crystal  space group  case  method  remark  result  experiment
ZrPt2S3Se3  P3m1, No. 156  -  rVV10  -  lowest optical phonon at the zone centre (negative if imaginary) 27.17 cm⁻¹  -
CsPdH3  P6_3/mmc, No. 194  -  r²SCAN  -  lowest optical phonon at the zone centre (negative if imaginary) -312.9 cm⁻¹  -
Ga2BP3  Cmc2_1, No. 36  [010] axis strained uniaxially by +1.5%  r²SCAN  -  lowest optical phonon at the zone centre (negative if imaginary) 102.5 cm⁻¹; mean electronic relative permittivity 9.769; long-wavelength refractive index (mean over directions) 3.126  -
AgAuSn8  C222, No. 21  (100) in-plane biaxial strain of +2%  r²SCAN  -  lowest optical phonon at the zone centre (negative if imaginary) 30.80 cm⁻¹  -
BaPtSn2  R-3m  -  r²SCAN  -  lowest optical phonon at the zone centre (negative if imaginary) 65.42 cm⁻¹; resistivity from phonons at 300 K (in the basal plane) 18.47 μΩ cm; resistivity from phonons at 300 K (along c) 44.17 μΩ cm; electron-phonon coupling constant λ 0.343; electrons' mean free path at 300 K 9.637 nm  -
LaIrGaN  P4/nmm  -  HSE  -  lowest optical phonon at the zone centre (negative if imaginary) 47.34 cm⁻¹  -
Cs4SiGeS6  Cm, No. 8  external pressure of 2 GPa  r²SCAN  -  lowest optical phonon at the zone centre (negative if imaginary) 25.23 cm⁻¹  -
half-Heusler ZrNiGe  F-43m  -  SG4  -  lowest optical phonon at the zone centre (negative if imaginary) 220.2 cm⁻¹; birefringence (extraordinary less ordinary index) 0.000  -
MgNiTh2N4  Pmm2, No. 25  sheared by +4.5% between the [001] and [100] axes  PET-MAD-S 1.6 (machine-learned potential)  -  lowest optical phonon at the zone centre (negative if imaginary) 72.76 cm⁻¹  -
RuCuAl  P4/nmm  -  r²SCAN  -  lowest optical phonon at the zone centre (negative if imaginary) 127.8 cm⁻¹  -
WC-type ZrS  P-6m2, No. 187  (10-10) in-plane biaxial strain of -1%  r²SCAN  -  lowest optical phonon at the zone centre (negative if imaginary) 315.5 cm⁻¹  -
Li2GaAlSe2S2  C2, No. 5  keeping the Li2InAlSe2S2 lattice  HSE  -  lowest optical phonon at the zone centre (negative if imaginary) 102.2 cm⁻¹  -
Hg4SSeTe2  I-42m, No. 121  +2.4% strain along [110], no Poisson relaxation  Stillinger-Weber (force field)  -  lowest optical phonon at the zone centre (negative if imaginary) 59.20 cm⁻¹  -
ZrZnGa  C2/m, No. 12  -  GGA-PBEsol  -  lowest optical phonon at the zone centre (negative if imaginary) 65.85 cm⁻¹; electron-phonon coupling constant λ 0.241; electrons' mean free path at 300 K 8.257 nm  -
Ba2AgAuSb2  Pc  +1% uniaxial strain along [100], other dimensions held  SevenNet-0 (machine-learned potential)  -  lowest optical phonon at the zone centre (negative if imaginary) 28.19 cm⁻¹  -
LiCuH  P4/mmm  -  PET-OMat-S (machine-learned potential)  doubtful: it relaxed to a cell whose proportions differ from the given one's by over 8%  lowest optical phonon at the zone centre (negative if imaginary) 170.4 cm⁻¹  -
Pt3Cu  I4/mmm, No. 139  keeping the Co3Cu lattice  HSE  -  lowest optical phonon at the zone centre (negative if imaginary) 69.81 cm⁻¹  -
SrZrPd2  P4/mmm, No. 123  -  AM05  -  lowest optical phonon at the zone centre (negative if imaginary) 66.57 cm⁻¹  -
Ag5BiF8  C2/m, No. 12  -  GGA-PBEsol  -  lowest optical phonon at the zone centre (negative if imaginary) -31.44 cm⁻¹; mean electronic relative permittivity 3.854; long-wavelength refractive index (mean over directions) 1.963  -
Ba2GaO3Cl  P4/nmm, No. 129  keeping the Ba2InO3Cl lattice  r2SCAN+D3(BJ)  -  lowest optical phonon at the zone centre (negative if imaginary) -154.4 cm⁻¹; mean electronic relative permittivity 3.970; long-wavelength refractive index (mean over directions) 1.993; birefringence (extraordinary less ordinary index) -0.115  -
L21 Zr2TiAl  -  -  HSE  doubtful  lowest optical phonon at the zone centre (negative if imaginary) 174.5 cm⁻¹  -
zinc-blende Si0.5Ge0.5  F-43m, No. 216  [001] axis strained uniaxially by +2.4%  LDA  -  lowest optical phonon at the zone centre (negative if imaginary) 405.9 cm⁻¹  -
o-HfO2  Pca2_1, No. 29  external pressure of 10 GPa  r²SCAN  -  lowest optical phonon at the zone centre (negative if imaginary) 137.3 cm⁻¹; mean lattice thermal conductivity at 300 K 17.67 W/(m K); mean lattice thermal conductivity at 300 K with a single isotope of each element 17.75 W/(m K)  HfO2 (monoclinic, P21/c) at ambient pressure: thermal conductivity = 1.14 W/(m K)
Ba2LaZrO6  C2/m, No. 12  external pressure of 12 GPa  r²SCAN  -  lowest optical phonon at the zone centre (negative if imaginary) 78.06 cm⁻¹  -